{"formula": "triclinic C₆H₁₆O₄SSn", "sg": "P1̄", "case": "p-type transport", "xc": "r2SCAN + spin-orbit coupling", "remark": "The holes are so heavy that they may hop rather than move in bands, which the calculation assumes", "Seebeck coefficient α for a doping density of 1e+18/cm³ at 300 K [μV/K]": 670, "Seebeck coefficient α for a doping density of 1e+19/cm³ at 300 K [μV/K]": 472, "Seebeck coefficient α for a doping density of 1e+20/cm³ at 300 K [μV/K]": 276, "Seebeck coefficient α for a doping density of 1e+21/cm³ at 300 K [μV/K]": 96}
{"formula": "monoclinic In₂SiTe₆", "sg": "C2/c", "case": "CB electrons", "xc": "HSE06 + spin-orbit coupling", "Seebeck coefficient α for a doping density of 1e+18/cm³ at 300 K [μV/K]": -544, "Seebeck coefficient α for a doping density of 1e+19/cm³ at 300 K [μV/K]": -348, "Seebeck coefficient α for a doping density of 1e+20/cm³ at 300 K [μV/K]": -164, "Seebeck coefficient α for a doping density of 1e+21/cm³ at 300 K [μV/K]": -32}
{"formula": "orthorhombic ZnP", "sg": "Pbca", "case": "p-type transport", "xc": "r2SCAN + spin-orbit coupling", "remark": "The undoped crystal's own electrons and holes change the coefficient by 10 μV/K or more up to 10¹⁸ per cm³ at 900 K, and the second set's often at heavier doping and lower temperature too. Those values hang on the gap, and on giving electrons and holes the same relaxation time. r2SCAN usually makes a gap too narrow. HSE06 gives these bands a gap of 1.41 eV", "Seebeck coefficient α for a doping density of 1e+18/cm³ at 300 K [μV/K]": 464, "Seebeck coefficient α for a doping density of 1e+19/cm³ at 300 K [μV/K]": 269, "Seebeck coefficient α for a doping density of 1e+20/cm³ at 300 K [μV/K]": 99, "Seebeck coefficient α for a doping density of 1e+21/cm³ at 300 K [μV/K]": 23}
{"formula": "rhombohedral ordered CdTe₀.₂S₀.₈", "sg": "R3m", "case": "CB electrons", "xc": "r2SCAN + spin-orbit coupling", "remark": "The undoped crystal's own electrons and holes change the coefficient by 10 μV/K or more up to 10¹⁸ per cm³ at 300 K, up to 10¹⁹ at 600 K and up to 10¹⁹ at 900 K, and the second set's often at heavier doping and lower temperature too. Those values hang on the gap, and on giving electrons and holes the same relaxation time. r2SCAN can close a real gap. HSE06 gives these bands a gap of 0.31 eV", "Seebeck coefficient α for a doping density of 1e+18/cm³ at 300 K [μV/K]": -48, "Seebeck coefficient α for a doping density of 1e+19/cm³ at 300 K [μV/K]": -89, "Seebeck coefficient α for a doping density of 1e+20/cm³ at 300 K [μV/K]": -27}
{"formula": "scheelite-type CaZnF₄", "case": "CB electrons", "xc": "HSE06 + spin-orbit coupling", "Seebeck coefficient α for a doping density of 1e+18/cm³ at 300 K [μV/K]": -420, "Seebeck coefficient α for a doping density of 1e+19/cm³ at 300 K [μV/K]": -228, "Seebeck coefficient α for a doping density of 1e+20/cm³ at 300 K [μV/K]": -77}
{"formula": "Rh2O3(II)-type In₂O₃", "case": "p-type transport", "xc": "HSE06 + spin-orbit coupling", "Seebeck coefficient α for a doping density of 1e+18/cm³ at 300 K [μV/K]": 811, "Seebeck coefficient α for a doping density of 1e+19/cm³ at 300 K [μV/K]": 613, "Seebeck coefficient α for a doping density of 1e+20/cm³ at 300 K [μV/K]": 416, "Seebeck coefficient α for a doping density of 1e+21/cm³ at 300 K [μV/K]": 230}
{"formula": "CuAu-I Ga₀.₅Al₀.₅As", "case": "p-type transport", "xc": "HSE06 + spin-orbit coupling", "Seebeck coefficient α for a doping density of 1e+18/cm³ at 300 K [μV/K]": 464, "Seebeck coefficient α for a doping density of 1e+19/cm³ at 300 K [μV/K]": 272, "Seebeck coefficient α for a doping density of 1e+20/cm³ at 300 K [μV/K]": 115, "Seebeck coefficient α for a doping density of 1e+21/cm³ at 300 K [μV/K]": 42}
{"formula": "Mg4B6O13", "sg": "I-43m", "case": "holes", "xc": "HSE06 + spin-orbit coupling", "remark": "The holes are so heavy that they may hop rather than move in bands, which the calculation assumes", "Seebeck coefficient α for a doping density of 1e+18/cm³ at 300 K [μV/K]": 822, "Seebeck coefficient α for a doping density of 1e+19/cm³ at 300 K [μV/K]": 623, "Seebeck coefficient α for a doping density of 1e+20/cm³ at 300 K [μV/K]": 425, "Seebeck coefficient α for a doping density of 1e+21/cm³ at 300 K [μV/K]": 227}
{"formula": "monoclinic AgGa(SeO₄)₂", "sg": "C2/m", "case": "CB electrons", "xc": "HSE06 + spin-orbit coupling", "Seebeck coefficient α for a doping density of 1e+18/cm³ at 300 K [μV/K]": -383, "Seebeck coefficient α for a doping density of 1e+19/cm³ at 300 K [μV/K]": -194, "Seebeck coefficient α for a doping density of 1e+20/cm³ at 300 K [μV/K]": -59}
{"formula": "rhombohedral Li₄Pt₃Si", "sg": "R32", "case": "p-type transport", "xc": "r2SCAN + spin-orbit coupling", "remark": "The undoped crystal's own electrons and holes change the coefficient by 10 μV/K or more up to 10²¹ per cm³ at 300 K, up to 10²¹ at 600 K and up to 10²¹ at 900 K, and the second set's often at heavier doping and lower temperature too. Those values hang on the overlap, and on giving electrons and holes the same relaxation time. HSE06 gives these bands no gap", "Seebeck coefficient α for a doping density of 1e+18/cm³ at 300 K [μV/K]": 0, "Seebeck coefficient α for a doping density of 1e+19/cm³ at 300 K [μV/K]": 0, "Seebeck coefficient α for a doping density of 1e+20/cm³ at 300 K [μV/K]": 0, "Seebeck coefficient α for a doping density of 1e+21/cm³ at 300 K [μV/K]": 3}
{"formula": "AgC6F5", "sg": "Cmcm", "case": "holes", "xc": "HSE06 + spin-orbit coupling", "Seebeck coefficient α for a doping density of 1e+18/cm³ at 300 K [μV/K]": 535, "Seebeck coefficient α for a doping density of 1e+19/cm³ at 300 K [μV/K]": 339, "Seebeck coefficient α for a doping density of 1e+20/cm³ at 300 K [μV/K]": 158, "Seebeck coefficient α for a doping density of 1e+21/cm³ at 300 K [μV/K]": 32}
{"formula": "rock-salt KCl", "sg": "Fm3̄m", "case": "CB electrons", "xc": "r2SCAN + spin-orbit coupling", "Seebeck coefficient α for a doping density of 1e+18/cm³ at 300 K [μV/K]": -390, "Seebeck coefficient α for a doping density of 1e+19/cm³ at 300 K [μV/K]": -201, "Seebeck coefficient α for a doping density of 1e+20/cm³ at 300 K [μV/K]": -62}
{"formula": "8H-SiC", "sg": "P63mc", "case": "electrons", "xc": "HSE06 + spin-orbit coupling", "Seebeck coefficient α for a doping density of 1e+18/cm³ at 300 K [μV/K]": -476, "Seebeck coefficient α for a doping density of 1e+19/cm³ at 300 K [μV/K]": -282, "Seebeck coefficient α for a doping density of 1e+20/cm³ at 300 K [μV/K]": -116, "Seebeck coefficient α for a doping density of 1e+21/cm³ at 300 K [μV/K]": -30}
{"formula": "orthorhombic BaZnO₂", "sg": "Cmcm", "case": "CB electrons", "xc": "HSE06 + spin-orbit coupling", "Seebeck coefficient α for a doping density of 1e+18/cm³ at 300 K [μV/K]": -358, "Seebeck coefficient α for a doping density of 1e+19/cm³ at 300 K [μV/K]": -173, "Seebeck coefficient α for a doping density of 1e+20/cm³ at 300 K [μV/K]": -50}
{"formula": "trigonal Ba₂Zn₂O₂TeSe", "sg": "P3m1", "case": "CB electrons", "xc": "HSE06 + spin-orbit coupling", "Seebeck coefficient α for a doping density of 1e+18/cm³ at 300 K [μV/K]": -350, "Seebeck coefficient α for a doping density of 1e+19/cm³ at 300 K [μV/K]": -169, "Seebeck coefficient α for a doping density of 1e+20/cm³ at 300 K [μV/K]": -43}
{"formula": "monoclinic ordered Hg₀.₅Zn₀.₅Te", "sg": "Cm", "case": "CB electrons", "xc": "HSE06 + spin-orbit coupling", "Seebeck coefficient α for a doping density of 1e+18/cm³ at 300 K [μV/K]": -159, "Seebeck coefficient α for a doping density of 1e+19/cm³ at 300 K [μV/K]": -49}